Task: estimate the r2SCAN result for hexagonal TbNiAl (space group No. 189).
Answer: average Bader volume of Tb 17.2 Å^3, average Bader volume of Ni 22.7 Å^3 and average Bader volume of Al 14.1 Å^3

Q: What does r2SCAN+rVV10 give for orthorhombic Tl$_{2}$BiSbSe$_{4}$ (space group No. 74)?
A: The average Bader volume of Tl is 29.0 Å^3, the average Bader volume of Bi is 24.5 Å^3, the average Bader volume of Sb is 23.5 Å^3 and the average Bader volume of Se is 30.6 Å^3.

Q: What does r2SCAN give for tetragonal Ta$_{4}$VGe$_{3}$ (space group No. 140)?
A: The average Bader volume of Ta is 15.6 Å^3, the average Bader volume of V is 11.3 Å^3 and the average Bader volume of Ge is 17.7 Å^3.

Task: estimate the r2SCAN result for monoclinic ZrTi$_{3}$Ni$_{2}$ (space group No. 12).
Answer: average Bader volume of Zr 15.2 Å^3, average Bader volume of Ti 13.8 Å^3 and average Bader volume of Ni 18.5 Å^3

Task: estimate the r2SCAN+rVV10 result for YRhBi2 (space group P4/nmm).
Answer: average Bader volume of Y 16.4 Å^3, average Bader volume of Rh 20.6 Å^3 and average Bader volume of Bi 30.2 Å^3

Task: estimate the r2SCAN result for Na3In(PO4)2 (space group P21/c).
Answer: average Bader volume of Na 8.3 Å^3, average Bader volume of In 11.5 Å^3, average Bader volume of P 2.8 Å^3 and average Bader volume of O 15.5 Å^3

Q: What does r2SCAN+rVV10 give for PtAuSe4 (space group C2/m)?
A: The average Bader volume of Pt is 18.0 Å^3, the average Bader volume of Au is 20.0 Å^3 and the average Bader volume of Se is 21.4 Å^3.

Q: What does r2SCAN give for tetragonal Nb$_{2}$Ni$_{2}$Zn (space group No. 127)?
A: The average Bader volume of Nb is 14.2 Å^3, the average Bader volume of Ni is 14.3 Å^3 and the average Bader volume of Zn is 14.8 Å^3.

Q: What does r2SCAN+rVV10 give for K4LaAc3Se8 (space group R-3m)?
A: The average Bader volume of K is 22.1 Å^3, the average Bader volume of La is 22.7 Å^3, the average Bader volume of Ac is 26.0 Å^3 and the average Bader volume of Se is 43.2 Å^3.

Q: What does r2SCAN give for tetragonal Ta$_{2}$RhAu (space group No. 139)?
A: The average Bader volume of Ta is 14.2 Å^3, the average Bader volume of Rh is 17.2 Å^3 and the average Bader volume of Au is 19.4 Å^3.

Q: What does r2SCAN give for hexagonal La$_{3}$Mg$_{3}$Pd$_{2}$In (space group No. 189)?
A: The average Bader volume of La is 25.4 Å^3, the average Bader volume of Mg is 9.6 Å^3, the average Bader volume of Pd is 36.9 Å^3 and the average Bader volume of In is 48.3 Å^3.

Q: What does r2SCAN give for orthorhombic Tb$_{2}$B$_{2}$C$_{3}$ (space group No. 65)?
A: The average Bader volume of Tb is 15.9 Å^3, the average Bader volume of B is 8.2 Å^3 and the average Bader volume of C is 11.5 Å^3.

Q: What does r2SCAN+rVV10 give for Rb2S (space group Pnma)?
A: The average Bader volume of Rb is 29.4 Å^3 and the average Bader volume of S is 43.3 Å^3.

Q: What does r2SCAN+rVV10 give for orthorhombic C$_{14}$H$_{12}$Ag$_{2}$N$_{8}$S$_{2}$ (space group No. 41)?
A: The average Bader volume of Ag is 21.8 Å^3, the average Bader volume of C is 9.2 Å^3, the average Bader volume of N is 15.5 Å^3, the average Bader volume of H is 6.4 Å^3 and the average Bader volume of S is 26.4 Å^3.

Task: estimate the r2SCAN result for NaTl (space group Fd-3m).
Answer: average Bader volume of Na 10.9 Å^3 and average Bader volume of Tl 41.6 Å^3

Q: What does r2SCAN+rVV10 give for Ra2MnAs2 (space group Ibam)?
A: The average Bader volume of Ra is 34.2 Å^3, the average Bader volume of Mn is 14.5 Å^3 and the average Bader volume of As is 40.0 Å^3.

Q: What does r2SCAN give for tetragonal AgPdIrF$_{6}$ (space group No. 102)?
A: The average Bader volume of Ag is 18.3 Å^3, the average Bader volume of Pd is 16.8 Å^3, the average Bader volume of Ir is 14.2 Å^3 and the average Bader volume of F is 13.4 Å^3.

Task: estimate the r2SCAN result for hexagonal RuRh (space group No. 187).
Answer: average Bader volume of Ru 13.6 Å^3 and average Bader volume of Rh 13.7 Å^3

Q: What does r2SCAN give for PdPtAgBi (space group F-43m)?
A: The average Bader volume of Pd is 17.3 Å^3, the average Bader volume of Pt is 20.4 Å^3, the average Bader volume of Ag is 16.2 Å^3 and the average Bader volume of Bi is 19.4 Å^3.

Q: What does r2SCAN give for La2ScGa (space group P21/m)?
A: The average Bader volume of La is 29.1 Å^3, the average Bader volume of Sc is 19.9 Å^3 and the average Bader volume of Ga is 32.9 Å^3.

Task: estimate the r2SCAN result for tetragonal SrPt$_{2}$Ge$_{2}$ (space group No. 139).
Answer: average Bader volume of Sr 17.8 Å^3, average Bader volume of Pt 23.8 Å^3 and average Bader volume of Ge 17.0 Å^3

Q: What does r2SCAN give for BaMgAu4In2 (space group R-3m)?
A: The average Bader volume of Ba is 27.6 Å^3, the average Bader volume of Mg is 5.7 Å^3, the average Bader volume of Au is 27.9 Å^3 and the average Bader volume of In is 20.6 Å^3.

Q: What does r2SCAN give for tetragonal LaSc$_{5}$In$_{4}$ (space group No. 123)?
A: The average Bader volume of La is 34.1 Å^3, the average Bader volume of Sc is 15.2 Å^3 and the average Bader volume of In is 32.1 Å^3.

Task: estimate the r2SCAN result for CsTl2InF6 (space group R-3m).
Answer: average Bader volume of Cs 36.8 Å^3, average Bader volume of Tl 30.6 Å^3, average Bader volume of In 11.1 Å^3 and average Bader volume of F 15.9 Å^3